* Ta3Nb3AsP5 [Cm], neutral Ta vacancy (site 1 of 3), 36-atom cell, from the pure elements: DFT (r2SCAN) defect formation energy 4.04 eV
* LaY5As6 [#12], neutral antisite La on the Y sublattice (site 3 of 3), 36-atom cell, chemical potentials of the pure elements: hybrid DFT (HSE06) (remark: doubtful: it includes the strain energy of another functional's geometry) defect formation energy 0.16 eV
* YCuAl [#189], neutral Cu monovacancy (next to 3 Al and 6 Y), 27-atom cell, chemical potentials of the pure elements: hybrid DFT (HSE06) (remark: doubtful: it includes the strain energy of another functional's geometry) defect formation energy 1.01 eV
* Sr2Au4ZnSi3 [#115], neutral Sr monovacancy, 30-atom cell, chemical potentials of the pure elements: DFT (LDA) (remark: doubtful: it includes the strain energy of another functional's geometry) defect formation energy 4.54 eV
* SnGeSe2, neutral Ge monovacancy (site 1 of 2) in a sheet, 32-atom cell, chemical potentials of the pure elements: vdW-DF-cx (remark: doubtful: it includes the strain energy of another functional's geometry) defect formation energy 1.15 eV
* In3GaTe3S [#8], neutral antisite S on the In sublattice (4-fold site), 32-atom cell, chemical potentials of the pure elements: r2SCAN+rVV10 defect formation energy 2.32 eV
* Ga5AlAsSb5 [#156], neutral Ga monovacancy (site 2 of 5), 36-atom cell, chemical potentials of the pure elements: PET-OMat-S (machine-learned potential) defect formation energy 1.86 eV
* SrB2MnO6 [#148], neutral antisite B on the Mn sublattice, 40-atom cell, chemical potentials of the pure elements: DFT-PBEsol defect formation energy 2.11 eV
* Na3GaF6 [R-3], neutral F interstitial, 30-atom cell, from the pure elements: hybrid DFT (HSE06) (remark: doubtful: it includes the strain energy of another functional's geometry) defect formation energy 1.08 eV
* Sc4Au2AgGa [#166], neutral Ag monovacancy, 32-atom cell, chemical potentials of the pure elements: r2SCAN+D3(BJ)-ATM+SOC defect formation energy 0.96 eV
* Ca2S [#166], neutral Ca monovacancy (3-fold site), 24-atom supercell, Ca-rich conditions: DFT-PBEsol defect formation energy 1.74 eV
* SrRh6Ge3Si [P-6m2], neutral Si interstitial, 33-atom cell, from the pure elements: SevenNet-l3i5 (machine-learned potential) defect formation energy 1.27 eV
* CuZn2WO6 [#1], neutral O monovacancy (site 1 of 6), 30-atom cell, chemical potentials of the pure elements: r2SCAN+rVV10 (remark: doubtful: it includes the strain energy of another functional's geometry) defect formation energy 4.08 eV
* CsNaPb2Br6 [#146], neutral interstitial Na, 30-atom cell, chemical potentials of the pure elements: mBEEF (remark: doubtful: it includes the strain energy of another functional's geometry) defect formation energy -0.37 eV
* Zr4NiCu [#124], neutral Cu monovacancy, 24-atom cell, chemical potentials of the pure elements: hybrid DFT (HSE06) (remark: doubtful: it includes the strain energy of another functional's geometry) defect formation energy 1.07 eV
* Ga7P3As3Sb [#8], neutral Ga monovacancy (site 6 of 7), 42-atom cell, chemical potentials of the pure elements: TM (remark: doubtful: it includes the strain energy of another functional's geometry) defect formation energy 3.12 eV
* Hf3VS8 [P2/m], neutral S vacancy (site 2 of 4), 24-atom cell, from the pure elements: DFT (r2SCAN) (remark: doubtful: it includes the strain energy of another functional's geometry) defect formation energy 3.83 eV
* Sr2Zn6Sn3 [P31m], neutral Sn vacancy, 33-atom cell, from the pure elements: rMS-RPBEl (remark: doubtful: it includes the strain energy of another functional's geometry) defect formation energy 0.81 eV
* NaYO2 [#15], neutral Y monovacancy (site 1 of 2), 32-atom cell, chemical potentials of the pure elements: DFT (r2SCAN) defect formation energy 13.77 eV
* Ti4SiC2S [#187], neutral Si monovacancy, 32-atom cell, chemical potentials of the pure elements: DFT-PBEsol defect formation energy 2.34 eV
* Hf2Zr2C3 [#2], neutral C monovacancy (next to 4 Hf and 2 Zr), 28-atom cell, chemical potentials of the pure elements: DFT-PBEsol defect formation energy 1.88 eV
* Ba2IrO6 [#225], neutral Ba monovacancy, 72-atom cell, chemical potentials of the pure elements: r2SCAN+SOC (remark: doubtful: it includes the strain energy of another functional's geometry) defect formation energy 9.06 eV
* CaCuZnAl [#160], neutral Ca monovacancy, 32-atom cell, chemical potentials of the pure elements: DFT-PBEsol defect formation energy 2.56 eV
* TlInTiF6 [#8], neutral F monovacancy (site 3 of 4), 36-atom cell, chemical potentials of the pure elements: hybrid DFT (HSE06) (remark: doubtful: it includes the strain energy of another functional's geometry) defect formation energy 4.67 eV
* RbNa2Au3Bi2 [#166], neutral Rb monovacancy, 32-atom cell, chemical potentials of the pure elements: LAK (remark: doubtful: it includes the strain energy of another functional's geometry) defect formation energy 1.44 eV
* CaLa2O4 [#227], neutral O monovacancy, 28-atom cell, chemical potentials of the pure elements: hybrid DFT (HSE06) (remark: doubtful: it includes the strain energy of another functional's geometry) defect formation energy 6.53 eV
* RhPdCu6 [#123], neutral Pd monovacancy, 32-atom cell, chemical potentials of the pure elements: r2SCAN+SOC (remark: doubtful: it includes the strain energy of another functional's geometry) defect formation energy 1.79 eV
* Cd2OS [#36], neutral O monovacancy, 32-atom cell, chemical potentials of the pure elements: DFT (r2SCAN) defect formation energy 2.81 eV
* AuAg3 [#139], neutral Ag monovacancy (site 1 of 2), 32-atom supercell, Au-rich conditions: mBEEF (remark: doubtful: it includes the strain energy of another functional's geometry) defect formation energy 0.63 eV
* MgY3N [#221], neutral antisite Mg on the Y sublattice, 40-atom cell, chemical potentials of the pure elements: PET-OMat-S (machine-learned potential) defect formation energy 0.85 eV
* Mg2Cr3GaS8 [#166], neutral antisite Cr on the Mg sublattice, 28-atom cell, chemical potentials of the pure elements: DFT (r2SCAN) (remark: not the ground state) defect formation energy 1.96 eV
* CuAuSn [F-43m], neutral Au-on-Cu antisite, 24-atom cell, from the pure elements: mBEEF (remark: doubtful: it includes the strain energy of another functional's geometry) defect formation energy -0.17 eV